First-principles data

Within r²SCAN+rVV10, a single Mo adatom on Au(100) (remark: the adatom is metastable, as it's lower once it enters or rearranges the surface; functionals disagree on its spin) is found to have a shortest adatom–Au bond length at the global-minimum site of 2.71 Å, a height above the topmost atom of the clean surface at the most stable adsorption site of 1.64 Å, a Bader charge q in the most favorable site of 0.78 e and an absolute Hirshfeld spin moment of the adatom at its most stable site of 3.77 μ_B.